First-principles data

| Compound | Symmetry | Case | Theory | Isomer shift (IS) at the Ir site relative to Ir metal [mm/s] |
|---|---|---|---|---|
| MgIr<sub>4</sub>Sn<sub>6</sub> | I-42m | 193Ir nuclear gamma resonance (NGR) spectrum | r²SCAN | -0.73 |
| ScIr<sub>2</sub>Zn | P4/mmm | 193Ir nuclear gamma resonance (NGR) spectrum | r²SCAN | 0.20 |